At the transition-state theory on r2SCAN+rVV10 (no better than guessing on published processes) level, the initial uptake of MoOCl4 with no inhibitor on Ru(0001), with a quarter layer of O in hcp hollows (2×2) versus amorphous SiO2 with 4.1 OH per nm² (precursor gas at 10 Pa) (remark: this method missed its lab check on sticking probabilities; first steps on ideal surfaces, not a film's selectivity; one patch of a glass that a learned potential made; the slab has a lower form; this approach missed its lab check on selectivity; uptake on O-covered Ru may be too high) shows a log10 of the uptake rate on O-covered Ru over that on SiO2 (250 °C) of 1.2, a log10 of the uptake rate on O-covered Ru over that on SiO2 (400 °C) of 1.8 and a log10 of the uptake rate on O-covered Ru over that on SiO2 (550 °C) of 2.3.